{"compound": "GaBPAs", "space_group": "R3m, No. 160", "system": "+2.4% equibiaxial strain in (0001), other strain components zero", "method": "GW (G₀W₀@r2SCAN)", "calculated E_g^dir [eV]": 1.764}